We ran PET-OMat-S+D3(BJ) (machine-learned potential) on rhombohedral CBrAs [R3m] (-1.5% equibiaxial strain in (0001)) and found that its average volume per atom is 27.6 Å3/atom. When trigonal cadmium copper oxide Cd5CuO6 [P31m] is calculated with HSE06 (remark: doubtful: it includes the strain energy of another functional's geometry), the E_form is -0.91 eV/atom. We ran r²SCAN on orthorhombic ordered MgS0.25Se0.5Te0.25 [C222] (-0.8% axial strain in the [001] direction) and found that its average volume per atom is 26.8 Å3/atom. When orthorhombic lead bismuth tantalum oxide Pb2BiTaO6 [Pmm2] is calculated with MS2 (remark: doubtful: it includes the strain energy of another functional's geometry), the E_form is -1.62 eV/atom. We ran rSCAN on trigonal titanium vanadium aluminum nitride Ti3VAl2N2 [P-3m1] (P-3m1 atomic arrangement with 0% mixed pairs) (remark: doubtful: it includes the strain energy of another functional's geometry) and found that its energy relative to the P3m1 ordering is -3.120 meV per atom. We ran PBEsol on hexagonal intermetallic Nb2Fe3Co [P63/mmc] (at a pressure of 12 GPa) and found that its magnetization M is 0.31 μ_B/atom. We ran WC on TeS [P1] (at 2 GPa) and found that its theoretical bandgap is 0.37 eV. We ran PET-MAD-S 1.6 (machine-learned potential) on orthorhombic platinum bismuth selenide PtBiSe [Pmn21] ([001]–[100] shear strain: +2.25%) and found that its E(ε) − E(0) is 0.950 meV per atom and its shear stress σ_s is 0.576 GPa. We ran HSE06 on monoclinic YScGe2O7 [C2] and found that its conduction-band effective mass is 0.46 m0. We ran PBEsol on hexagonal intermetallic SrCuSn [P63/mmc] (remark: without LO-TO splitting) and found that its highest optical phonon frequency at Γ is 204 cm^-1. When hexagonal niobium(IV) telluride [P63/mmc] (+2% equibiaxial strain in (0001)) is calculated with r2SCAN+D3(BJ), the density of states within about 0.4 eV of the Fermi energy is 0.662 states/eV per atom, the E(ε) − E(0) is 7.969 meV per atom and the average in-plane normal stress (+ tensile, − compressive) is 2.474 GPa. We ran SevenNet-l3i5 (machine-learned potential) on monoclinic intermetallic RuCo4Ni3 [C2/m] and found that its average volume per atom is 11.1 Å3/atom.